Computed values

## amorphous GaZnO_x (Ga/Zn = 1/1), O atom (bonded to 1 Ga and 3 Zn; 2.92 Å from the defect) at an O vacancy holding one H (charge -1; as H on metal; the missing O was bonded to 1 Ga and 3 Zn; nearest metals Ga at 1.8 Å, Zn at 2.6 Å, Zn at 2.6 Å, Zn at 2.7 Å and Ga at 2.8 Å)
HSE06 on r2SCAN geometries results
remark: such values missed their lab check; a learned potential made the glass; metals trap two of the electrons; includes a lasting rearrangement of the glass
quadrupole coupling C_Q of ¹⁷O: 3.77 MHz